First-principles data

compound	space group	case	theory	remark	result
stack of amorphous SiO2 on β-Ga2O3(010)	-	interface number 2	HSE06 hybrid DFT	one small model of the interface; this method missed its lab check	valence band offset (VBM of β-Ga2O3 less that of amorphous SiO2) -0.27 eV; conduction band offset (CBM of amorphous SiO2 less that of β-Ga2O3) 3.55 eV
Pd ad-cluster of 6 atoms on Cu(100)	-	putative global minimum, unreacted with the surface	DFT (PBEsol)	the same calculation in r2SCAN+rVV10 missed its lab check; a larger cell may hold a lower, longer shape	per-atom dissociation energy of the supported cluster into isolated adatoms 0.34 eV; energy per atom above the bulk-metal reference 0.19 eV; binding energy per atom relative to free atoms (positive = bound) 4.26 eV; reaction energy for dissociation into adsorbed fragments of 4 and 2 atoms 0.68 eV; reaction energy for dissociation into adsorbed fragments of 3 and 3 atoms 0.74 eV
C at the bcc Mo Σ9 (221)[1$\bar{1}$0] symmetric tilt GB	-	one solute per 0.89 nm² of boundary area	r2SCAN meta-GGA	this method missed its lab check	solute binding energy at the most stable site relative to an interstitial site in bulk Mo, negative if bound -2.23 eV
Mn_Si at the CoSi$_2$(111)/β-Si$_3$N$_4$(0001) coincidence interface (Si-terminated CoSi$_2$)	-	one solute atom per 0.49 nm², with Si$_3$N$_4$ strained -1.2% and -1.2% to fit a 4:1 surface-cell match at 0° rotation	RPBE	the same calculation in r2SCAN missed its lab check; an idealized interface, with no sites tried inside the Si3N4; the fracture surfaces are metastable	Rice-Wang change in cleavage work per impurity atom (negative when embrittling), impurity left on the CoSi$_2$ side of the cleaved interface -0.44 eV
polar orthorhombic (Pca21) Hf0.5Zr0.5O2	-	(111) film at -2% biaxial strain, one quasi-random Hf16Zr16O64 cell, uniform polarization reversal with the polar and spacer layers swapping roles	r2SCAN+rVV10	-	transition-state cell volume normalised by the number of cation sites 33.27 Å^3; calculated bandgap (at the transition state) 4.81 eV
surface reaction CH$_3$CHC* → CH$_2$CHC* + H* on the Ni-terminated δ-Ni$_2$Si(100) surface (axes b < a < c)	-	-	harmonic transition-state theory on r2SCAN+rVV10//rev-vdW-DF2	the same calculation in rev-vdW-DF2 missed its lab check on barriers	log10 of the rate constant of the forward reaction in s⁻¹ at 200 °C 4.0; log10 of the rate constant of the forward reaction in s⁻¹ at 300 °C 5.5; log10 of the rate constant of the forward reaction in s⁻¹ at 400 °C 6.5; log10 of the reverse rate coefficient in s⁻¹ per surface site at 300 °C, for unit coverages of the reacting species 6.7
aluminum nitride	P6$_3$mc	periodically ordered alloy containing 1 Mn_Al per 8 Al lattice sites, hexagonal wurtzite, P3m1-symmetric Al$_7$MnN$_8$ cell with no net charge, stretched along [0001], free of lateral and shear stress	RPBE	not checked against measurements; earlier instabilities weren't tested	ideal strength in tension (first peak of the true stress vs. strain curve) 32.3 GPa; engineering strain at the peak of the tensile stress–strain curve 15.6 %; change in ideal tensile strength relative to the pure host -9.0 %
anatase-type TiO$_2$ with Ti-site co-doping by 4 Ga and 4 Ta per 8 formula units	-	lowest in energy of the arrangements tried, relaxed to σ$_{ij}$ = 0, P2/c space group	HSE06 on r2SCAN+rVV10 geometries	not checked against measurements	calculated bandgap 5.16 eV
RhF$_6$* + SiCl$_3$* → RhF$_5$* + SiCl$_3$F* on Si-terminated RhSi(011) (MnP-type, b < a < c)	-	-	RPBE//rev-vdW-DF2	no saddle, as the path falls straight to the products; further bonds break past the saddle	top of the proposed energy profile, referenced to the individually adsorbed reactants 1.38 eV
gas-phase reaction Ga(tfac) → Ga + tfac	-	tfac: trifluoroacetylacetonato	PBE0-D3(BJ)	-	r$_{min}$(Ga–O), leaving ligand, reactant 2.057 angstrom; r$_{max}$(Ga–O), leaving ligand, reactant 2.063 angstrom; summed Wiberg-Mayer bond order to the departing ligand 0.96; atoms-in-molecules (AIM) charge on the leaving ligand in the reactant -0.76 e; unrelaxed electronic dissociation energy 482 kJ mol⁻¹
CaAu$_4$Cd$_2$	I4/mmm	at the r2SCAN equilibrium geometry	LAK + Boltzmann transport with a constant mean free path	the same calculation in r2SCAN missed its lab check; a component's sign depends on the scattering that is assumed	ordinary R$_H$ (B ∥ a, B → 0, 295 K) -0.357 ×10⁻¹⁰ m³/C; initial slope dρ_H/dB of the ordinary Hall resistivity at 295 K for B ∥ c (negative if electron-like) 2.28 ×10⁻¹⁰ m³/C; ordinary Hall effect (OHE) coefficient averaged over orientations at 295 K (weak field, negative for electrons) 0.522 ×10⁻¹⁰ m³/C
bare a-InGaZnO$_4$ surface	-	surface Zn atom (bonded to 3 O, and to Br of the adsorbate; 1.5 Å below the adsorbate-free surface's top heavy atom; one of 2 alike) beside reacted HBr (split into Br (on Zn) and H (on O)), adsorbate coverage of 0.86 per nm²	r2SCAN on r2SCAN+rVV10 geometries	one small patch, and a learned potential made the glass; other products may be lower	ground-state QTAIM charge of Zn 1.24 e; q$_{Bader}$(Zn) with the core hole (hole charge included) 1.80 e
gaseous Ti(OiPr)2	-	name: diisopropoxotitanium	PBE0-D3(BJ)//ωB97X-D3(BJ)	the singlet is spin-contaminated, so the true gap is probably about twice this	ΔE$_{elec}$(singlet − triplet) 0.43 eV
β-Si$_3$N$_4$(0001) with 6.0 NH$_2$/nm² and 6.0 NH/nm²	-	band of the antisymmetric deformation of CH3 bonded to C (mixed with the umbrella of CH3 bonded to O; antisymmetric deformation of CH3 bonded to O; 5 modes per cell) at the reacting site after the step N-H* + Hf(MeCp)2Me(OMe) → N-Hf(MeCp)2(OMe)* + CH4, cell area 1.5 nm²	DFT (PBEsol)	not checked against measurements; the product may have lower forms	infrared intensity per cell for polarization perpendicular to the surface 8.4 km/mol
D8m pentatungsten trisilicide	-	at the r2SCAN equilibrium geometry	LAK + Boltzmann transport with a constant mean free path	not checked against measurements	relative resistivity change in a transverse magnetic field (orbital effect, averaged over three axes, B times mean free path of 100 T nm) 1.9 %; relative resistivity change in a transverse magnetic field (orbital effect, averaged over three axes, B times mean free path of 1000 T nm) 51 %; longitudinal orbital magnetoresistance Δρ/ρ at Bℓ = 100 T nm, averaged over three axes 0.67 %; longitudinal orbital magnetoresistance Δρ/ρ at Bℓ = 1000 T nm, averaged over three axes 11 %
molybdenum disilicide	I4/mmm	C11b structure, uniaxial compression along [100], all other stress components relaxed	r2SCAN meta-GGA	past the first instability in r2SCAN	transverse strain perpendicular to the loading direction and to [010] at 17% compressive strain 1.5 %; transverse strain perpendicular to the loading direction and to [010] at 18% compressive strain 1.4 %